NaBeAs (space group P63/mmc, No. 194), neutral As vacancy, 54-atom simulation cell, with respect to the elemental phases
functional: r²SCAN+D3(BJ)
remark: doubtful: it includes the strain energy of another functional's geometry
formation enthalpy: 5.2 eV

Ba5Pd2Bi (space group Fmmm, No. 69), neutral Ba vacancy (14-fold site), 32-atom simulation cell, with respect to the elemental phases
functional: DFT-HSE06
remark: doubtful: it includes the strain energy of another functional's geometry
formation enthalpy: 0.1 eV

Zr2Cr3Si (space group P63/mmc), neutral Si vacancy, 36-atom cell, from the pure elements
functional: N12
remark: doubtful: it includes the strain energy of another functional's geometry
formation enthalpy: 5.1 eV

CaPd6Cu6 (space group C2/m, No. 12), neutral Cu vacancy (site 2 of 2), 26-atom simulation cell, with respect to the elemental phases
functional: DFT-PBEsol
formation enthalpy: 1.4 eV

gallium(III) telluride (space group Cm, No. 8), neutral Ga vacancy, 35-site supercell, μ_Te at the Te-rich limit
functional: MACE-MPA-0 (machine-learned potential)
formation enthalpy: 0.7 eV

Ba2Pd4ZnAs3 (space group P-4m2, No. 115), neutral Zn-on-As antisite (4-fold site), 30-atom simulation cell, with respect to the elemental phases
functional: OFR2
remark: doubtful: it includes the strain energy of another functional's geometry
formation enthalpy: 1.0 eV

SrCu2Al3 (space group Cmcm, No. 63), neutral Sr vacancy, 24-atom simulation cell, with respect to the elemental phases
functional: r²SCAN+SOC
remark: doubtful: it includes the strain energy of another functional's geometry
formation enthalpy: 2.3 eV

WRuCo2 (space group P4/mmm, No. 123), neutral Co vacancy, 32-atom simulation cell, with respect to the elemental phases
functional: r²SCAN+rVV10
formation enthalpy: 2.4 eV